[r2SCAN meta-GGA] Hf3NbC2Si2 (space group P3m1): DOS within ~0.2 eV of E_F = 0.444 states/eV per atom